fluorinated w-ZnO(0001) slab (bridging F: 5.6 nm⁻²) with 0.9 HF nm⁻² adsorbed, 1.08 nm² cell; r²SCAN+rVV10 (remark: a rebuilt layer, which a real surface needn't reach; from a provisional projection; the polar slab has an unscreened field); mean F-Zn ICOHP (added F bonded to 4 Zn, with at least one of those over 0.6 Å above it): -0.86 eV; mean F-Zn bond order ICOBI (added F bonded to 4 Zn, with at least one of those over 0.6 Å above it): 0.09